First-principles data

crystal & theory & remark & dissociation energy at 0 K [eV] \\
\hline
gas-phase dissociation Zr(SiMe3)Cl3⁺ → ZrCl3⁺ + SiMe3 & ωB97M-V//ωB97X-D3(BJ) & not checked against measurements & 2.42 \\
gas-phase dissociation MnMe(CO)4⁺ → MnMe(CO)3⁺ + CO & ωB97M-V//ωB97X-D3(BJ) & not checked against measurements; far from the other functionals; a ground state's spin is unsure & 0.05 \\
gas-phase dissociation AlCl(NHMe)⁻ → AlCl⁻ + NHMe & ωB97M-V//ωB97X-D3(BJ) & not checked against measurements & 3.78 \\
the gas-phase dissociation SiHMe(OEt)2⁺ → SiH(OEt)2 + CH3⁺ & ωB97M-V//ωB97X-D3(BJ) & not checked against measurements & 4.45 \\
loss of Cl⁻ from gaseous RuCl3Br⁻ to give RuCl2Br & ωB97M-V//ωB97X-D3(BJ) & not checked against measurements & 2.99 \\
the gas-phase dissociation MoO(OMe)⁻ → Mo(OMe) + O⁻ & ωB97M-V//ωB97X-D3(BJ) & not checked against measurements; unsure, as CCSD(T) disagrees & 6.19 \\
gas-phase fragmentation of CdI⁺ to I⁺ and neutral Cd & ωB97M-V//ωB97X-D3(BJ) & not checked against measurements & 3.28 \\
gas-phase dissociation Zr(allyl)Cl3⁺ → Zr(allyl)Cl2 + Cl⁺ & ωB97M-V//ωB97X-D3(BJ) & not checked against measurements & 8.93 \\
the gas-phase dissociation CF2I⁻ → CFI + F⁻ & ωB97M-V//ωB97X-D3(BJ) & not checked against measurements & 3.36 \\
the gas-phase dissociation Se(SiH3)Cl⁻ → SeCl + SiH3⁻ & ωB97M-V//ωB97X-D3(BJ) & not checked against measurements & 3.49 \\
gas-phase fragmentation reaction [MoF$_2$(OH)]⁺ → [OH]⁺ + MoF$_2$ & ωB97M-V//ωB97X-D3(BJ) & not checked against measurements & 8.71 \\
gas-phase dissociation ZnMe(NEtMe)⁻ → ZnMe⁻ + NEtMe & ωB97M-V//ωB97X-D3(BJ) & not checked against measurements; the ion is at best metastable & 1.80 \\
reaction CHFClI⁺(g) → CHClI⁺(g) + F(g) & ωB97M-V//ωB97X-D3(BJ) & not checked against measurements & 2.71 \\
the gas-phase dissociation HfFCl3⁺ → HfCl3 + F⁺ & ωB97M-V//ωB97X-D3(BJ) & not checked against measurements & 12.79 \\
breakup of the free negative ion AuCl⁻ into atomic gold and Cl⁻ & ωB97M-V//ωB97X-D3(BJ) & not checked against measurements & 1.40 \\
the gas-phase dissociation SiBrI2⁺ → SiI2 + Br⁺ & ωB97M-V//ωB97X-D3(BJ) & not checked against measurements & 6.52 \\